| crystal | symmetry | system | method | remark | result |
|---|---|---|---|---|---|
| CH₃C(O)CHC(CH₂)O(a) → CH₂C(O)CHC(CH₂)O(a) + H(a) on RuAl(110)-Al/Ru | - | - | r2SCAN+rVV10//rev-vdW-DF2 | the same calculation in rev-vdW-DF2 missed its lab check; the slab's lower magnetic state isn't used | intrinsic activation energy of the surface step, from the adsorbed reactant 0.29 eV |
| amorphous indium gallium zinc oxide with an atomic ratio of In:Ga:Zn = 1:1:4 | - | Ga atom (bonded to 4 O at 1.79 to 1.86 Å), defect-free quenched configuration #5 | HSE06 on r2SCAN geometries | such values missed their lab check; a learned potential made the glass | gallium-71 quadrupolar coupling C_Q -15.3 MHz |
| zincblende gallium monophosphide | F4̄3m, no. 216 | pair made of a silicon atom occupying a gallium lattice site and hydrogen in an interstitial position, charge +1, spin 1/2, about C3v symmetry, nucleus: H with 1 P at 1.62 Å and 1 Si at 1.63 Å, part of the defect, 1.62 Å from the atom with the most spin | HSE06 hybrid DFT | this charge is never the stable one | ¹H isotropic hyperfine coupling constant -73.0 MHz; T(¹H) (A∥ = A_iso + 2T) 27.5 MHz; net spin within the atom's Voronoi cell 0.148 electrons; PAW-sphere s spin population of the atom -0.017 electrons; p-orbital spin population in the atom's PAW sphere 0.016 electrons |
| fluorinated monoclinic HfO2(-111), with 18.3 F per nm² | - | surface Hf atom (bonded to 3 O and 4 F, and to F of the adsorbate; 2.2 Å below the adsorbate-free surface's top heavy atom) beside intact adsorbed SiF4, coverage 0.76 per nm² | PBEsol ΔSCF on r2SCAN+rVV10 geometries | its lab check passed, but had no case like this; the surface is metastable, as it has a lower form; its calibration, in a metal, may not carry over; less sure for a transition metal in a compound | E_B(Hf 4f7/2) (adsorbate-free surface E_vac = 0, calibrated to one experimental line) 24.35 eV |
| ZrO₂, tetragonal, S.G. P42/nmc, cation sites 6.25% Mg and 6.25% W | - | 0 GPa, Zr₂₈Mg₂W₂O₆₄ quasirandom supercell, single configuration | r2SCAN+rVV10 | this method missed its lab check; the tetragonal cell is distorted, and is tetragonal only on average | mean static relative permittivity at constant strain 43.6; minimum principal static dielectric constant (clamped, constant strain) 19.7; intermediate principal component of the static permittivity tensor (clamped) 49.3; maximum principal value of the clamped static dielectric tensor (constant strain) 61.6 |
| outward diffusion of H at the Si-terminated PtSi(011) surface | - | axes b < a < c, the most weakly bound atom of an adsorbed layer of 10.1 H atoms/nm² (8 per cell), with the others left on the surface, from its most stable site 2.37 to 4.73 Å deep to that up to 2.37 Å deep | rev-vdW-DF2 | not checked against measurements | overall energy barrier without zero-point correction 0.25 eV; zero-point vibrational energy (ZPVE) correction to the barrier height 0.01 eV; kinetic prefactor (300 °C) 6.2e+12 s⁻¹ |
| aqueous-phase process [In(C₄H₄O₆)(H₂O)₄]⁺ + H₂O → [In(C₄H₄O₆)(OH)(H₂O)₄] + H⁺ | - | ligand, in any protonation state: L-tartrate | ωB97M-V/C-PCM//B3LYP-D4 with no outer waters and a literature proton hydration energy | the same calculation in ωB97M-V/SMD missed its lab check | dissociation constant (pKa, 25 °C) -3.4 |
| a free-standing (-111) film of 6 cation layers cut from monoclinic (P21/c) ZrO2 | - | bare, doped with 1 Mg for Zr and 1 O vacancy per 44 Å² cell, dopants in the second cation layer | r2SCAN on r2SCAN+rVV10 geometries | the same calculation in r2SCAN+rVV10 missed its lab check; includes a move of the O vacancy to the surface | dopant segregation energy referenced to the mid-film site, negative when segregation is favored -0.659 eV per Mg |
| TiN | Fm-3m | ordered alloy with Zr on 1 of 8 Ti sites, neutral Ti7ZrN8 cell of symmetry Fm-3m, in tension along [100], other stresses relaxed | RPBE | - | true tensile stress at 1% strain 4.46 GPa; true tensile stress at 2.5% strain 10.2 GPa; true tensile stress at 5% strain 17.9 GPa; true tensile stress at 7.5% strain 23.3 GPa; true tensile stress at 10% strain 26.3 GPa; true tensile stress at 12.5% strain 27.2 GPa |
| α-cristobalite SiO2(101) with 4.9 single silanols per nm² | - | C atom (bonded to H, O and 2 C; one of 4 alike) of intact adsorbed Zr(OiPr)4, coverage 0.61 per nm² | r2SCAN on r2SCAN+rVV10 geometries | at best metastable, as a reacted form is lower | net Bader charge of the carbon atom in the ground state 0.60 e; q_Bader(C) with the core hole (hole charge included) -0.53 e; number of electrons gained by the adsorbate on core-hole formation from Bader analysis, which overestimates the charge transfer 0.05; spread of the C 1s initial-state shifts across like atoms (highest minus lowest) 0.15 eV |
| SiH₄(ads) → SiH₃(ads) + H(ads) on iPr-amd-precovered (1.3 nm⁻²) Co/Si-terminated CoSi(100) | - | 1.56 nm² cell, iPr-amd: N,N'-diisopropylacetamidinate | harmonic transition-state theory on r2SCAN+rVV10//rev-vdW-DF2 | the same calculation in rev-vdW-DF2 missed its lab check on clean surfaces' barriers; it may split as it lands; the saddle has no imaginary mode on a rigid slab; the saddle is mainly another motion than the bond's breaking; the slab's lower magnetic state isn't used | log10(k_1/s⁻¹), forward step, T = 200 °C 12.1; log10(k_1/s⁻¹), forward step, T = 300 °C 12.2; log10(k_1/s⁻¹), forward step, T = 400 °C 12.2 |
| a single Nb adatom on Pt(100) | - | - | DFT (PBEsol) | the same calculation in r2SCAN+rVV10 missed its lab check on metal adatoms; the adatom is metastable, as it's lower once it enters or rearranges the surface | adsorption energy referenced to the isolated gas-phase atom (negative if bound) -9.024 eV |
| the second intermediate in the aqueous cleavage of the Si-O bond of Si(OH)3-OC2H5 (a cluster model of deposited SiO2) by water (helped by H3PO4) | - | 3 further explicit waters, etchant at 1 mol/L, associative path; at this point: adduct | ωB97M-V/SMD//B3LYP-D4 | - | Wiberg bond order between the central Si and the leaving O 0.30; IAO-derived charge of the silicon center 1.89 e; IAO-derived partial atomic charge on the O being displaced -0.57 e |
| In-Zn-O in the amorphous phase (In:Zn at. ratio 1:5) | - | O atom (bonded to 2 In and 2 Zn; 3.40 Å from the defect) at an O vacancy holding one H (charge -1; as H on metal; the missing O was bonded to 2 In and 2 Zn; nearest metals Zn at 1.8 Å, In at 2.3 Å, In at 2.4 Å, Zn at 2.7 Å and Zn at 3.6 Å) | HSE06 on r2SCAN geometries | such values missed their lab check; a learned potential made the glass; it may ionize in a larger cell; metals trap two of the electrons, and in HSE06 such forms are almost never as stable as charge +1 | ¹⁷O NMR quadrupolar coupling parameter C_Q -2.86 MHz |
| rutile TiO2 | P42/mnm | Ga on Ti's site next to a vacancy of O, charge +1, atom: Ga with 5 O at 1.86 to 1.97 Å, part of the defect | PBEsol ΔSCF on r2SCAN geometries | such values missed their lab check, which had only other elements | Ga 2p BE shift referenced to the gallium-on-titanium defect with charge -1 0.27 eV |
| aqueous reaction of HF with Si(NH₂)₃–NH₂ (a molecular model of silicon nitride) to cleave the Si–N linkage | - | no further explicit solvent waters, etchant at 1 M, associative pathway | ωB97M-V/SMD//B3LYP-D4 | this method missed its lab check; ωB97M-V's Si-N barriers are far below those from measured etch rates | gas-phase ΔE_el part of the activation Gibbs energy at 25 °C 53.4 kJ mol⁻¹; implicit-solvent correction to the activation free energy at 25 °C -33.5 kJ mol⁻¹; contribution of the zero-point energy change to the free energy of activation at 25 °C 9.9 kJ mol⁻¹; thermal enthalpy contribution to ΔG‡ at 25 °C -1.4 kJ mol⁻¹; -TΔS term in the Gibbs free energy barrier at 25 °C 3.7 kJ mol⁻¹ |
| bare (001) surface of C54-TiSi₂ | - | surface Ti atom (bonded to 8 Si, and to Cl of the adsorbate; 0.1 Å above the adsorbate-free surface's top heavy atom; one of 3 alike) beside reacted WCl6 (split into Cl3W (on Si and Ti) and 3 × Cl (on Ti)), coverage = 0.64/nm2 | PBEsol ΔSCF on r2SCAN+rVV10 geometries | its lab check passed, but had no case like this; the thin slab distorts; the surface is metastable, as it has a lower form; other products may be lower | Ti 2p3/2 BE shift from the substrate signal 0.82 eV |
| 3C-SiC (F-43m) with Ti on 3.12% of the C sites (1.5×10²¹ cm⁻³) | - | periodic array of neutral dopants, at the undoped r2SCAN lattice, site symmetry 3m, no spin-orbit coupling | HSE06 on r2SCAN geometries | not checked against measurements | dopant-induced VB edge shift (host-core reference) -0.250 eV; band-unfolding weight of the VBM state 76 %; proportion of the VBM wavefunction residing on Ti 4.3 % |
| bare AlN(10-10) | - | surface Al atom (bonded to 3 N, and to N of the adsorbate; 0.1 Å above the adsorbate-free surface's top heavy atom; one of 3 alike) beside reacted ZrCp(NMe2)3 (split into C9H17N2Zr (on Al and N) and C2H6N (on Al)), coverage 0.59 per nm² | r2SCAN ΔSCF on r2SCAN+rVV10 geometries | its lab check passed, but had no case like this; its calibration, in a metal, may not carry over; other products may be lower | E_B(Al 2p3/2) (adsorbate-free surface E_vac = 0, calibrated to one experimental line) 77.54 eV |
| SiO₂/Si(001) interface | - | O atom (bonded to 2 Si at 1.61 to 1.66 Å with an angle of 135°; 3.6 Å from the defect's centre; 0.5 Å into the Si from the interface) at a Si dangling bond (backed by three Si, a model of the Pb1 centre) with Sb in place of the Si (charge 0; 0.3 Å into the Si from the interface) in a stack | r2SCAN ΔSCF on HSE06 geometries | atoms' shifts narrowly missed their lab check; one small model of the interface | O 1s chemical shift relative to the same atom in the absence of the defect 0.05 eV |
| 4H-carborundum | P6₃mc, no. 186 | pair made of an oxygen atom occupying a carbon lattice site and antisite silicon on the carbon sublattice, 4H polytype, charge 0, on the C site with 4 Si at 1.89 Å, atom: Si with 4 Si at 2.17 to 2.21 Å, part of the defect | HSE06 ΔSCF on r2SCAN geometries | such values missed their lab check; the frozen core may make Si's shifts 10 to 20% too large | Si 2p binding energy minus its site-averaged value in the defect-free lattice -2.82 eV |
| diamond(100)-2×1, clean, symmetric-dimer model | - | N atom (bonded to 2 C) of intact adsorbed pyridine, coverage = 0.99/nm2 | r2SCAN on r2SCAN+rVV10 geometries | - | net Bader charge of the nitrogen atom in the ground state -1.21 e |
| CHOH* → HCO* + H* on Si-terminated ZrSi₂(021) (c < a < b) | - | - | optB88-vdW//rev-vdW-DF2 | not checked against measurements | reaction energy for separately adsorbed reactants and products -0.72 eV |
| aqueous reduction [Sn(C₆H₆O₇)(OH)₂(H₂O)₂] + 2 e⁻ → [Sn(C₆H₄O₇)(H₂O)]²⁻ + 3 H₂O | - | ligand, in any protonation state: citrate | ωB97M-V/SMD//B3LYP-D4 with no outer waters and a literature proton hydration energy | this method missed its lab check; the method's mean absolute error on like measurements is 0.49 V | standard half-cell reduction potential versus SHE 0.22 V |
| Mo(110), with half a layer of O in threefold hollows (2×1) | - | band of the in-plane vibration of H bonded to three Mo (the lower in wavenumber of 2 such; one mode per cell) at the reacting site after the step H2S → SH* + H* (H2S dissociates at a bond to H), 1.1 nm² cell | r2SCAN+rVV10 | such values missed their lab check in r2SCAN+rVV10; the product may have lower forms | ν̃_harm 696 cm^-1; vibrational wavenumber in the harmonic approximation with hydrogen exchanged for deuterium 493 cm^-1 |
| a-HfOF₂ | - | ligand transfer F* + Al(CH3)3 → CH3* + AlF(CH3)2, which hands CH3 to a top Hf atom (originally bonded to 6 F), cell area 1.39 nm² | RPBE//r2SCAN+rVV10 | not checked against measurements; one site of one small amorphous model | relative energy of the most stable bound configuration found, referenced to the separated reactants -0.70 eV; ΔE_rxn from the most strongly bound state found to the separated products 1.03 eV |
| reaction Ti(CH3)2Cp2(g) + 11 AlH3(N(CH3)3)(g) → Al3Ti(s) + AlCp(g) + 7 AlH2(CH3)(g) + 11 N(CH3)3(g) + 9/2 H2(g) | - | - | ωB97M(2) with measured sublimation enthalpies and rev-vdW-DF2's formation energy of the solid | the same calculation in ωB97M-V missed its lab check | enthalpy of reaction at 298 K 5.82 eV |
| alpha-quartz germanium(IV) oxide | P3₁21, no. 152 | molybdenum atom occupying a germanium lattice site | HSE06 hybrid DFT | less sure for a partly filled d or f shell; the host's gap may be too narrow | donor ionization energy (0/1+) 1.68 eV |
| hydroxylated hexagonal-phase La₂O₃ (0001) (OH coverage = 10.0 nm⁻²) | - | reaction O-Ta(NtBu)(NEt2)2* + H2O → O-Ta(NtBu)(NEt2)(OH)* + HNEt2 (co-reactant's ligand exchange; following O-H* + Ta(NtBu)(NEt2)3 → O-Ta(NtBu)(NEt2)2* + HNEt2; the grafted Ta is bonded to one O and one OH of the surface), surface supercell of 1.20 nm² | transition-state theory on ωB97M-V//r2SCAN+rVV10 | r2SCAN+rVV10 missed its lab check on barriers; the barrier may be largely the molecule's release from another site; the products lie above the transition state | log₁₀ of the first-order rate constant for reaction from the adsorbed state, in s⁻¹, at 100 °C 10.4; log₁₀ of the first-order rate constant for reaction from the adsorbed state, in s⁻¹, at 200 °C 10.9; log₁₀ of the first-order rate constant for reaction from the adsorbed state, in s⁻¹, at 300 °C 11.3; log₁₀ of the first-order rate constant for reaction from the adsorbed state, in s⁻¹, at 400 °C 11.6 |
| Si-Si bond oxidation by CH3CO3H with HF in aqueous solution, SiH(OH)₂-SiH₃ cluster model of silicon | - | stepwise oxidation, alternative to the lowest path found, 3 added explicit waters, 1 M preassembled etchant | ωB97M-V/SMD//B3LYP-D4 | this method missed its lab check | Δ‡G at 25 °C (greatest increase from the reactants or any preceding local minimum) 74.0 kJ mol⁻¹ |
| Mo3Si | Pm-3n | He trapped at a vacancy of Si, He next to 2 Mo and 4 Si, one Mo atom moved from its own site to a site of Si | r2SCAN meta-GGA | - | partial charge on helium from Bader analysis -0.10 e; helium atomic volume V from Bader partitioning 4.9 Å3 |
| homogeneous gas-phase protolytic reaction between AlH(CH₃)₂ and PH₃ producing AlH(CH₃)(PH₂) and CH₄ | - | - | CCSD(T)//ωB97X-D3(BJ) | the same calculation in ωB97M-V missed its lab check on activation energies | activation enthalpy ΔH‡ at 298 K for the singlet pathway from isolated reactants 91.1 kJ mol⁻¹ |